Calculations on Be₃Pb₃S₂Se₄ (Cm, monoclinic) (+1.5% [010] uniaxial strain) with TASK yield a hole effective mass mh* harmonically averaged over directions of 0.730 m_e.
Calculations on Al₅As₄InP₂ (P3m1, trigonal) (ε = +2% along [1-100], all other strain components zero) with r2SCAN yield a hole effective mass mh* harmonically averaged over directions of 0.311 m_e, an elastic strain energy of 3.975 meV/atom and a uniaxial tensile stress (negative in compression) of 2.760 GPa.
Calculations on C4H10 (P21/c) (at 2 GPa) with GLLB-SC (remark: doubtful) yield a hole effective mass mh* harmonically averaged over directions of 4.814 m_e.
With AK13, we obtain for B₂CrGaO₆ (R-3, rhombohedral) (remark: doubtful) a hole effective mass mh* harmonically averaged over directions of 3.359 m_e.